Compound & Space group & System & Method & Quadrupolar coupling constant CQ of ¹¹⁵In [MHz] & net spin within the atom's Voronoi cell [electrons] \\
\hline
bixbyite indium sesquioxide & Ia-3 & Rh_In center, charge +2, spin 1, on the In site with 6 O at a mean 2.18 Å, about Ci symmetry, nucleus: In with 6 O at 2.12 to 2.28 Å, 3.35 Å from the atom with the most spin, mean of 2 alike & DD-PBE0 on HSE06 geometries & 156 & -0.001 \\
indium gallium zinc oxide & P2/m & Li_Zn-Fᵢ complex, Ga and Zn ordered in rows, charge +1, spin 3/2, about C1 symmetry, nucleus: In with 6 O at 2.15 to 2.25 Å, 5.08 Å from the atom with the most spin & r2SCAN on HSE06 geometries & 188 & -0.001 \\